Computed values

Compound  Symmetry  System  Functional  Result
Hf4InGeN2  P-6m2  -  PBEsol  compression modulus 167 GPa
AlMg2Si  Amm2, #38  keeping the Mg2GaSi lattice  PBEsol  λ 0.368; conduction-electron mean free path at 300 K 14.27 nm